Simulation summary

We ran r2SCAN+rVV10 on orthorhombic DySBr [Pmmn] and found that its bulk modulus is 27 GPa. We ran r2SCAN with spin–orbit coupling on monoclinic Au2SbS2 [C2/m] and found that its valence spin splitting is 0.00 meV, its valence spin splitting coefficient α is 0.00 eV Å, its conduction spin splitting is 0.00 meV and its conduction spin splitting coefficient α is 0.00 eV Å.